DFT results

With HSEsol, we obtain for a sheet of WS2 an ionization potential of 6.10 eV.

With SCAN, we obtain for a sheet of Tl2O an ionization potential of 5.03 eV.

With PBE+D3(BJ), we obtain for an ultrathin sheet of SnS2 (180°-twisted bilayer, S-on-S stacking) an ionization potential of 6.74 eV.

Calculations on a sheet of WTe2 (two layers, turned 180°, Te over a hollow) with r2SCAN+rVV10 yield an ionization potential of 4.89 eV.